Q: What does optPBE-vdW give for FeCoRh₂As₄ (No. 9) (remark: doubtful: it includes the strain energy of another functional's geometry)?
A: The excess enthalpy over a mechanical mixture of Pmn21 CoRhAs₂ and Pmn21 FeRhAs₂ is -5.249 meV/atom.